Calculated properties

At the HSE06 hybrid DFT level, trigonal Fe2Co intermetallic [P-3m1] (-2.4% biaxial strain parallel to (0001)) shows a calculated band gap of 0.00 eV.

At the mBEEF level, tetragonal Pd2Ga intermetallic [I4/mcm] shows a calculated band gap of 0.00 eV.

At the HSE06 hybrid DFT level, rhombohedral HgAlBSnO6 [R3] shows a calculated band gap of 2.92 eV.

According to optB88-vdW, tetragonal Sb2InSn [P4/mmm] has a calculated band gap of 0.00 eV.

According to optB86b-vdW, Ba2VO4 [I4/mmm] has a calculated band gap of 0.00 eV.

According to rSCAN, MnCo2Ga3 [P4/mmm] has a calculated band gap of 0.00 eV.

According to HSE06 hybrid DFT, tetragonal BeCdGe2As4 [I-4] has a calculated band gap of 1.03 eV.

According to HSE06+D3, tetragonal antimony oxybromide [P4/nmm] (+3% biaxial strain parallel to (001)) has a calculated band gap of 2.12 eV.

According to HSE06 hybrid DFT, orthorhombic Cd3MgS2Se2 [Cmmm] (uniaxial strain ∥ [010]: -0.5%) has a calculated band gap of 0.61 eV.

At the HSE06 hybrid DFT level, trigonal PbTiAs2O8 [P-3] shows a calculated band gap of 4.26 eV.

According to vdW-DF-C09, Nb3Co2Rh [Cm] (at 12 GPa) has a calculated band gap of 0.00 eV.

At the r2SCAN meta-GGA level, tetragonal W2Co4CuNi intermetallic [P4/nmm] (in the W2Rh4CuNi lattice) shows a calculated band gap of 0.00 eV.